First-principles data

DFT (PBE) run on AgScSe2 (I4_1/amd, tetragonal), +2% uniaxial strain along [110], other dimensions held finished: average nearest-neighbor distance = 2.726 angstrom, shortest Sc–neighbor distance in the first coordination shell = 2.706 angstrom, first-shell Sc bond distance (max.) = 2.786 angstrom
MACE-MPA-0 (machine-learned potential) run on Ga2PSb (P3m1, trigonal) (remark: without LO-TO splitting) finished: highest-frequency Γ mode without LO–TO splitting = 329 cm-1